First-principles data

TaN (space group P-6m2), WC-type structure, in uniaxial strain normal to (11-20), lateral lattice held by r2SCAN -> length of the most stretched Ta–N bond at 33% tensile strain 2.604 Å